Calculated properties

1. TaMnCo2 [Fm-3m], (110) surface, 8.3 Å film: PBEsol surface formation energy 2.53 J m-2
2. Mn5Rh [P-62m], (10-10) surface, 3.8 Å film: SevenNet-0 (machine-learned potential) (remark: doubtful: the cells may differ in a second way, such as a distortion that only some of them made, so their differences needn't come from the stated change) surface formation energy 2.57 J m-2
3. CdZn3Se2Te2 [Cm], (010) surface, 6.3 Å film: r²SCAN surface formation energy 0.31 J m-2
4. (110)-oriented tetragonal Ti-Ta-In compound Ti$_3$TaIn$_2$ surface [P4/mmm], film thickness 4.6 Å: r²SCAN surface formation energy 1.73 J m-2
5. NbW3Mo2 [Imma], (110) surface, 4.0 Å film: HSE06 (remark: doubtful: it includes the strain energy of another functional's geometry) surface formation energy 3.45 J m-2
6. Ca4IrZn [C2/c], (001) surface, 5.5 Å film: r²SCAN (remark: doubtful: it includes the strain energy of another functional's geometry) surface formation energy 0.45 J m-2
7. (001)-oriented monoclinic cesium thallium fluoride CsTlF$_2$ surface [C2/m], film thickness 10.8 Å: r²SCAN surface formation energy 0.35 J m-2
8. (100)-oriented tetragonal V-Cr compound VCr$_7$ surface [I4/mmm], film thickness 8.0 Å: HSE06 (remark: doubtful: it includes the strain energy of another functional's geometry) surface formation energy 3.76 J m-2